Simulation summary

r2SCAN+rVV10 predicts that CdSnSiS4 (space group I-4) (remark: without LO-TO splitting) has a highest zone-center phonon of 508 cm⁻¹.